[HISS] N on O's site in amorphous In-Ga-Zn oxide (In:Ga:Zn = 2:2:1), at an O site originally bonded to Ga at 1.79 Å, In at 2.10 Å, In at 2.12 Å, Fermi level at the conduction band minimum, against ½N2 and ½O2 (remark: a learned potential made the glass; not checked against measurements, and a related check on crystals missed; one site in one model): energy required to form the defect in charge state +1 = 7.11 eV, energy required to form the defect in charge state -1 = 3.92 eV
[binary-encounter-Bethe (BEB) theory on Hartree-Fock orbitals with an ωB97M-V threshold] gaseous Bi(vinyl), name: vinylbismuth (remark: not checked against measurements): total EI cross section (8 eV) = 0.125 Å², total EI cross section (10 eV) = 0.888 Å², total EI cross section (12 eV) = 2.01 Å², total EI cross section (15 eV) = 3.60 Å², total EI cross section (20 eV) = 5.78 Å², total EI cross section (30 eV) = 8.49 Å²
[r2SCAN+rVV10] XeF2 on partially silylated alpha-cristobalite SiO2(101) with 2.4 OSiMe3 and 2.4 OH per nm², associative (non-dissociative) adsorption at 0.61 nm⁻² (remark: distant slab atoms move, so it may depend on the cell's size; one of several forms of this termination; at best metastable, as a reacted form is lower in r2SCAN+rVV10): shortest H-bond distance r(H···F), surface O-H donor = 1.71 Å, largest change in Xe-F bond length on adsorption = 0.051 Å
[r2SCAN+rVV10//rev-vdW-DF2] reaction TiF* → Ti* + F* on Si/Ti-terminated C54-TiSi2(131) (axes a < b < c) (remark: this method puts whole depositions too far uphill): Δ_rE for separately adsorbed species = 0.65 eV
[ωB97M-V/SMD//B3LYP-D4 with no outer waters] binding of C3H5NO2S²⁻ to [Ga(H2O)6]³⁺ in water to give [Ga(C3H5NO2S)(H2O)3]⁺ and 3 H2O, ligand, in any protonation state: L-cysteinate (remark: this method missed its lab check; the method's mean absolute error on like measurements is 8.1 log units): lg K for complex formation at 25 °C = 41.2, standard reaction Gibbs energy at 25 °C = -235.2 kJ mol⁻¹
[hybrid DFT (HSE06)] HfO2 on SiO2 (both amorphous), O atom (bonded to 1 Si at 1.61 Å and 1 Hf at 1.94 Å with an angle of 135°; 2.8 Å from the defect's centre; 0.4 Å into the amorphous SiO2 from the interface) at an O vacancy (charge 0; 0.3 Å into the amorphous HfO2 from the interface) in a stack (remark: one small model of the interface): IAO-derived net atomic charge q(O) in the ground state = -0.84 e
[RPBE//r2SCAN+rVV10] clean GaN(10-10), reaction In (adatom) + Ga (top layer) → In (top layer) + Ga (adatom) (an adatom's exchange into the top layer), 1.32 nm² cell (remark: not checked against measurements): activation barrier = 1.94 eV, reverse barrier = 1.03 eV
[r2SCAN+rVV10] (111) surface of rhodium carrying 1.0 O per nm² on the terrace, etch step *Rh + *O → RhO(g) (the Rh is an adatom, and takes O from the terrace), in-plane supercell area: 0.99 nm2 (remark: not checked against measurements; its electronic state is in doubt; r2SCAN+rVV10's magnetism here may be an artefact; the open-shell product is less sure): effective activation energy E_a,eff (largest uphill climb from any state to a later one, desorption included) = 4.58 eV
[scalar-relativistic r2SCAN] pair of neutral Br and Mo atoms in vacuum, lowest unrestricted SCF solution located: net number of unpaired spins at a separation of 0.8 Å = 3, net number of unpaired spins at a separation of 0.9 Å = 3, net number of unpaired spins at a separation of 1 Å = 3, net number of unpaired spins at a separation of 1.1 Å = 1, net number of unpaired spins at a separation of 1.2 Å = 1, net number of unpaired spins at a separation of 1.3 Å = 1
[DFT-PBEsol] Ni (Fm-3m), Cu migration by the vacancy mechanism, path: the lowest for long-range travel, on Ni's site, paired with a vacancy of Ni: diffusion barrier = 1.22 eV
[LAK on r2SCAN geometries] amorphous oxide of In and Zn in the atomic ratio 1:2, O atom (bonded to 4 In; 2.68 Å from the defect) at an O vacancy holding one H (charge -1; as H on metal; the missing O was bonded to 1 In and 2 Zn; nearest metals Zn at 1.8 Å, Zn at 2.0 Å, In at 2.2 Å, In at 3.2 Å and Zn at 3.3 Å) (remark: such values missed their lab check; a learned potential made the glass; it may ionize in a larger cell; metals trap two of the electrons, and in HSE06 such forms are almost never as stable as charge +1; the sign means little, as η is near 1): C_Q (e²qQ/h) of ¹⁷O = 2.26 MHz
[PBE0-D3(BJ)//ωB97X-D3(BJ)] the gas-phase dissociative ionization e⁻ + C3F8 → C2F5⁺ + CF3 + 2 e⁻, parent molecule: octafluoropropane: thermochemical onset at 0 K = 12.98 eV
[hybrid DFT (HSE06)] GeAsSe (No. 52), chlorine interstitial (remark: a lower state may be missing; this method missed its lab check): (+/−) defect level above the top of the valence band = 1.43 eV, (+/−) defect level below the bottom of the conduction band = 0.88 eV
[DD-PBE0 on HSE06 geometries] ordered Hf0.5Zr0.5O2 (No. 7), iron-for-hafnium substitution, polar orthorhombic phase, Hf and Zr in alternate (001) planes, charge +2, spin 2, about C1 symmetry, nucleus: Hf with 7 O at 2.10 to 2.23 Å, 3.7 Å from the atom with the most spin (remark: a lower, rearranged state exists; the ground state is unsure): net unpaired spin inside the atomic Voronoi polyhedron = -0.004 electrons
[transition-state theory on rev-vdW-DF2//r2SCAN+rVV10] clean (111) surface of copper, reaction [Cl]* + Ru(EtCp)2 → EtCp* + [Cl]Ru(EtCp) (Ru(EtCp)2 = bis(ethylcyclopentadienyl)ruthenium) at a full inhibitor layer of trichloro(propyl)silane (bound by Si(nPr)Cl3 → SiC3H7Cl2* + Cl*; 2.0 per nm²), 1.48 nm² surface unit cell, gas-phase pressure of 10 Pa (remark: not checked against measurements; a lower path may exist; no saddle was found; the products lie above the transition state; with estimated vibrations): log10(r_net / s⁻¹) per site at 150 °C, competing reactions neglected = -28.9, log10(r_net / s⁻¹) per site at 250 °C, competing reactions neglected = -22.9, log10(r_net / s⁻¹) per site at 350 °C, competing reactions neglected = -18.8
[DFT (r2SCAN)] SiC (No. 216), γ-line for a rigid shift of 1/6[11-2] on the (111) plane, glide set, free-electron concentration of 10×10²⁰ cm⁻³ (remark: not checked against measurements): γ_us (normal relaxation only) = 3079 mJ/m², u_max/u_slip on the γ-line, with relaxation only perpendicular to the slip plane = 0.5, peak restoring shear stress from the GSFE curve, normal-only relaxation = 54.61 GPa, generalised stacking fault energy at complete slip, with relaxation restricted to the normal direction = 78.6 mJ/m²
[HISS + transition-state theory with r2SCAN prefactors] interstitial H in amorphous In-Ga-Zn oxide (In:Ga:Zn = 3:1:2), mean over samples (remark: a learned potential made the glass; the activation energy is too high, to judge by measurements): effective activation energy of defect diffusion, charge state +1, 100 to 400 °C = 1.26 eV
[PBE0-D3(BJ)/SMD//B3LYP-D4 with no outer waters] the aqueous conversion of [Ce(NO3)(H2O)8]²⁺ (capped square antiprismatic, doublet, ligand bound by 1 O) to [Ce(NO3)(H2O)6]²⁺ (dodecahedral, doublet, ligand bound by 2 O), balanced by liquid water; ligand, in any protonation state: nitrate (remark: not checked against measurements): standard-state Gibbs free energy change (25 °C) = -15.4 kJ mol⁻¹
[transition-state theory on ωB97M-V] gas-phase reaction GaH2(NEt2) → GaH2(NHEt) + C2H4 (remark: not checked against measurements): lg(k∞/s⁻¹) at T = 200 °C = -19.2, lg(k∞/s⁻¹) at T = 300 °C = -13.4, lg(k∞/s⁻¹) at T = 400 °C = -9.3
[rev-vdW-DF2] surface reaction H2O* → OH* + H* over Ru(10-15) in the presence of 1.8 adsorbed acac groups per nm², 1.69 nm² cell, acac: acetylacetonate (remark: this method missed its lab check on clean surfaces' barriers; the barrier may be far too high, as the path may not begin at the reactant's lowest pose; the clean surface's cell may differ in width): E_TS(covered) − E_TS(clean), both relative to the gas phase = 0.24 eV
[PBE0-D3(BJ)] gas-phase reaction GaH2(NHMe) → GaH + MeNH2 (remark: not checked against measurements): ΔH(298 K) of reaction = 117.8 kJ mol⁻¹, reaction entropy change at 298 K, 1 bar = 137 J/(mol K)
[DD-r2SCAN] alpha-Al2O3 (No. 167), defect pair of a fluorine-for-oxygen substitution and a carbon-for-aluminum substitution, lowest-energy configuration for each charge state (remark: not checked against measurements): minimum eigenvalue of the elastic dipole tensor P(q = +2), electron chemical potential at the VBM (positive for a defect that expands the host) = -6.3 eV, elastic dipole P_mid (intermediate eigenvalue, positive for outward expansion of the crystal), charge +2, E_F = VBM = -4.7 eV, highest principal component of the elastic dipole tensor, P_max (charge state +2, Fermi level at the valence band maximum, positive for expansion of the host) = 23.1 eV
[ωB97M-V//ωB97X-D3(BJ)] the gas-phase dissociative electron attachment e⁻ + SnCl3(OCH2CF3) → SnCl2(OCH2CF3)⁻ + Cl (remark: not checked against measurements): thermochemical onset at 0 K = -0.64 eV
[DFT (r2SCAN)] amorphous In-Ga-Zn oxide (In:Ga:Zn = 5:1:6), Zn atom (neighbours O at 1.97, 1.98 and 2.00 Å; H at 1.66 Å; nearest metal Zn at 2.99 Å; 1.66 Å from the defect) at interstitial H (charge -1; as H on metal; nearest metals Zn at 1.7 Å, Zn at 1.7 Å, Ga at 2.8 Å, Zn at 3.0 Å and In at 3.1 Å) (remark: such values missed their lab check; a learned potential made the glass; usually not the lowest form at this charge): C_Q(⁶⁷Zn) = 18.5 MHz, asymmetry parameter of the nuclear quadrupole interaction = 0.64